Computed values

crystal & space group & case & method & remark & energy of NH3's fragments side by side in RPBE [eV] \\
\hline
Sc2CSe & P63/mmc & (10-10) surface & RPBE & on (10−10), N next to Sc, H to C & -0.68 \\
Ba$_4$GeO$_3$(101) surface & #11 & - & RPBE & on (101), N next to Ba, H to O & -0.36 \\
ErScBi$_2$(10-10) surface & #164 & - & RPBE & on (10−10), N next to Er and Sc, H to Bi & -0.76 \\
CoB(210) surface & #62 & - & RPBE & on (210), next to B and Co & -0.70 \\